InP (F-43m), 1/2[1-10](111) slip, in the shuffle set, with 10×10²⁰ free holes per cm³; r2SCAN (remark: not checked against measurements); unstable stacking fault energy γ_usf with relaxation only normal to the slip plane 974 mJ/m²; position of the unstable stacking fault as a fraction of the slip vector (normal relaxation only) 0.5; τ_max (relaxed only along the normal) 7.88 GPa